Calculated properties

cyclo[CCCH2CH2CH(O)CCHCH2] adsorbed on Ir(211) | RPBE//rev-vdW-DF2 (remark: the same calculation in rev-vdW-DF2 missed its lab check) | formation energy E_f with respect to gaseous H2O, CH4 and H2 10.40 eV
alpha-quartz silicon dioxide, vacant O site next to substitutional Hf on the Si site, net spin moment: 1 μB for charge +1, 0 μB for charge 0 | HISS (remark: one charge is never the lowest (negative U); this method missed its lab check) | (0/1+) level relative to the valence band maximum 3.23 eV | (0/1+) level's depth below the conduction band minimum 5.75 eV
cleavage of the Ga–As bond by H3PO4 in water for the Ga(OH)2(H2O)-AsH2 cluster model of GaAs, 2 added explicit waters, c(etchant) = 1 mol/L, via initial addition of the new group to the metal | ωB97M-V/C-PCM//B3LYP-D4 (remark: this method missed its lab check; includes the metal's uptake of water; the metal may hold too few waters) | Gibbs energy change ΔG for forming the prereaction complex from the separated reactants at 25 °C -20.5 kJ/mol | G_rel of the 1st TS (forming Ga–O bond, 25 °C, zero at separated reactants) 9.3 kJ/mol | ΔG(INT1) at 25 °C relative to separated reactants (scissile bond intact, incoming non-water ligand coordinated to the metal) -38.1 kJ/mol | G_rel of the 2nd TS (2 H transfers, T = 25 °C, zero at isolated reactants) 51.7 kJ/mol | Gibbs energy of the 2nd intermediate with respect to the infinitely separated reactants at 25 °C (bond retained, new group other than water coordinated to the metal) 5.1 kJ/mol | free energy of the product complex with respect to the isolated reactants at 25 °C -7.0 kJ/mol
Ag/Cu(111) (single adatom, B step, triangular microfacet) | DFT (PBEsol) | step-foot site energy referenced to the terrace -0.569 eV
otherwise H-covered Si(110), band of the bend of SiH bonded to two Cl and Ge (the lower in wavenumber of 2 such; one mode per cell) at the reacting site after the step SiH2Cl2(g) → SiHCl2* + H* (at two bonded surface atoms (bare Ge and bare Ge)), 1.3 nm² cell | r2SCAN+rVV10 (remark: the product may have lower forms) | vibrational frequency in the harmonic approximation 746 cm⁻¹ | harmonic frequency with H replaced by D 559 cm⁻¹
bare W(110), reaction Hf(NMe2)4 → Hf(NMe2)3* + NMe2* (Hf(NMe2)4 = tetrakis(dimethylamido)hafnium) at a full inhibitor layer of ethanol (bound by EtOH → C2H5O* + ½ H2; 6.7 per nm²), less one molecule per cell,, 1.48 nm² cell | rev-vdW-DF2//r2SCAN+rVV10 (remark: not checked against measurements; from a constrained structure, not a true saddle; the reference layer relaxed to a lower form) | apparent activation energy relative to the separated reactants 2.53 eV | transition-state destabilization by the inhibitor (positive if raised), inhibited minus uninhibited surface at their respective best sites 5.53 eV
S-doped Σ5 (310)[001] symmetric tilt grain boundary of bcc Mo, areal solute density 1/0.78 nm⁻² | RPBE (remark: the same calculation in r2SCAN missed its lab check) | E_seg at the most favorable segregation site, relative to a substitutional site in bulk Mo (negative if bound) -2.01 eV
3R-molybdenum(IV) sulfide, substitutional In on the Mo site | r2SCAN+rVV10 with HSE06 band edges (remark: this method missed its lab check) | q_max (stable charge states) 0.00 e
In-Ga-Zn oxide (amorphous, 4:1:1 metal atomic ratio), O atom (bonded to 3 In and 1 Zn; 3.37 Å from the defect) at an O vacancy holding one H (charge +1; as H on metal; the missing O was bonded to 3 In and 1 Zn; nearest metals In at 2.0 Å, In at 2.2 Å, Zn at 2.3 Å, In at 2.4 Å and Zn at 3.2 Å) | HSE06 on r2SCAN geometries (remark: such values missed their lab check; a learned potential made the glass; the sign means little, as η is near 1) | oxygen-17 quadrupolar coupling C_Q 1.86 MHz
amorphous Si3N4 with 4.3×10¹⁴ cm⁻² NH2 and 4.3×10¹⁴ cm⁻² NH, reaction toluidine → C7H8N* + H* (by N-H scission, opening one of the surface's Si-N bonds; toluidine = p-toluidine), A = 1.16 nm² per cell | rev-vdW-DF2//r2SCAN+rVV10 (remark: r2SCAN+rVV10 missed its lab check on barriers; its edge-sharing tetrahedra may be unusually reactive; one patch of a glass that a learned potential made; the slab has a lower form) | activation barrier from the adsorbed state 1.48 eV | apparent activation energy relative to the separated reactants 0.65 eV
a-InGaZnO4 model prepared by cooling at 3 K/ps, Zn atom (bonded to 4 O; 3.28 Å from the defect) at interstitial H (charge +1; as a hydroxyl; nearest metals Ga at 2.3 Å, Ga at 2.6 Å, In at 2.8 Å, In at 3.1 Å and In at 3.1 Å) | r2SCAN meta-GGA (remark: not checked against measurements; a learned potential made the glass; without the cell's charged background, about 0.2 eV higher per unit of positive charge; with the core hole its sign may differ) | Zn 1s binding energy shift without final-state effects, relative to the Zn average in the defect-free film 0.27 eV | initial-state Zn 1s core-level binding energy shift relative to the same atom in the defect-free structure 0.20 eV
GdScO3 with the perovskite structure, film orientation (001), biaxial strain 0%, space group Pnma (No. 62), pseudocubic frame with a ≤ b, single domain, temperature 0 K, constant strain | r2SCAN+rVV10 with PBEsol's Born charges and ε∞ (remark: not checked against measurements; functionals give different space groups) | lowest principal static k-value 21.4 | intermediate principal value of the static permittivity tensor 24.9 | static dielectric constant κ along the highest-permittivity principal axis 27.1
substrate-free ZrO2 film with a thickness of 8 cation layers, cut parallel to the (110) plane of the polar Pca21 crystal, polar axis [001], H2O-covered surfaces (3 H2O/37 Å² each) | r2SCAN+rVV10 (remark: not checked against measurements) | polar displacement at the film center normalized to the bulk value (along the bulk polar direction) 95 % | magnitude of the lateral cation–anion polar displacement at the film's mid-thickness 0.274 Å | magnitude of the out-of-plane cation–anion polar displacement at the film center 0.000 Å
Ag in place of one Al atom 2.1 Å below the Al/Ni-terminated NiAl(110) surface | rev-vdW-DF2 (remark: this method missed its lab check on pure metals) | E_sub (Ag replacing Al, solid Ag and Al as references) 1.89 eV | energy of the impurity at this site relative to the same kind of site 4.2 Å deep (negative means more stable here) 0.25 eV
chlorine-decorated oxygen vacancy close to the a-Al2O3/bixbyite-In2O3(001) interface, in the bixbyite In2O3 region, d = 7.3 Å from interface 1 | HISS (remark: one site in one model; not checked against measurements) | passivation energy E_pass relative to Cl2 molecules at EF = E_VBM + Eg/2 of bixbyite In2O3 (< 0 if exothermic) -0.32 eV | passivation reaction energy (negative if exothermic) from HCl, releasing 1/2 H2 (Fermi level at mid-gap of bixbyite In2O3) 0.70 eV
I/Pt(111) with 11.2 I atoms nm⁻² adsorbed on the originally clean surface, removal of one surface atom as PtI3(g), surface area of 0.80 nm² per cell | rev-vdW-DF2//r2SCAN+rVV10 (remark: not checked against measurements; a rebuilt layer, which a real surface needn't reach; an upper bound) | energy required for removal at the least strongly held site found, any ligands being taken from the surface 2.45 eV
gas-phase reaction VO(NMe2)3 → VO(NMe2)2 + NMe2 | CCSD(T)//PBE0-D3(BJ) (remark: not checked against measurements) | bond strength as the dissociation enthalpy at T = 298 K 298.5 kJ/mol
a-In-Ga-Zn-O (In:Ga:Zn = 2:1:2) containing an F_i defect, site where it relaxes to a fluoride ion in the -1 charge state, F coordinated to Zn (1.95 Å) and In (2.09 Å), Fermi level at the CBM, relative to ½F2 | DD-PBE0 (remark: a learned potential made the glass; not checked against measurements; one site in one model) | formation energy in charge state -1 -2.87 eV
amorphous hydrogenated silicon with 10 at.% hydrogen content (simulated as H12Si108), one triplet O2 molecule, energetically preferred site in one glass model, centered 2.51 Å from the nearest atom of the unperturbed network, closest approach O–H at 2.53 Å, guest at rest | r2SCAN+rVV10 (remark: a learned potential made the glass; the search can miss sites where the gas takes an electron or reacts; for the intact gas, which may also react with the glass; another electronic state may be lower) | highest harmonic frequency from the guest-only partial Hessian 1550 cm⁻¹ | harmonic vibrational frequency of the guest's 2nd highest mode with the glass atoms frozen 110 cm⁻¹ | 3rd highest harmonic eigenfrequency of the guest with the glass immobilised 100 cm⁻¹ | harmonic wavenumber ν̃ of the 4th highest guest mode in a rigid glass matrix 80 cm⁻¹ | harmonic wavenumber ν̃ of the 5th highest guest mode in a rigid glass matrix 70 cm⁻¹ | harmonic wavenumber ν̃ of the 6th highest guest mode in a rigid glass matrix 50 cm⁻¹
gas-phase protolysis MoH2Cp2 + HI → MoH2CpI + CpH | PW6B95-D3(BJ)//ωB97X-D3(BJ) (remark: the same calculation in ωB97M-V missed its lab check on activation energies; the saddle lies below the separated products) | Δ‡H at 298 K (singlet PES, referenced to separated reactants) 82.4 kJ/mol
tetragonal germanium oxide, substitutional N on the O site, charge +2, spin 1/2, about C1 symmetry, nucleus: Ge with 6 O at 1.81 to 1.98 Å, 2.72 Å from the atom with the most spin | PBEsol on HSE06 geometries (remark: this charge is never the stable one; the isotropic part lacks core polarization) | isotropic hyperfine coupling A_iso of the ⁷³Ge nucleus -15.9 MHz | ⁷³Ge dipolar hyperfine constant T (A∥ = a_iso + 2T) -1.03 MHz
O2 as a molecular interstitial in an amorphous oxide with cation composition Ga:Zn = 1:5, at a site beside a void where it rests at charge 0 as a triplet O2 molecule, with O bonded to Zn at 2.29 Å, and O bonded to Zn at 2.44 Å, Fermi level at the conduction band minimum, against O2 gas | HSE06 hybrid DFT (remark: a learned potential made the glass; not checked against measurements, and a related check on crystals missed; without dispersion; one site in one model; includes a lasting rearrangement of the glass) | formation energy in charge state -2 -0.22 eV
aqueous reaction SiF3-NHSiH3 + HF + H3O⁺ (Si–N cleavage, silicon nitride cluster model), reactants plus 3 explicit H2O, preformed etchant complex conc. 1 M, associative mechanism | PBE0-D3(BJ)/SMD//B3LYP-D4 (remark: this method missed its lab check; a structure keeps a stray imaginary mode) | free energy of the product complex with respect to the isolated reactants at 25 °C -53.1 kJ/mol
the reaction Al(C2H5)Cl* → Al(C2H5)* + Cl* on Al-terminated γ-TiAl(110) | optB88-vdW//rev-vdW-DF2 (remark: the same calculation in rev-vdW-DF2 missed its lab check) | forward barrier Ea,fwd, referenced to the adsorbed reactant 0.16 eV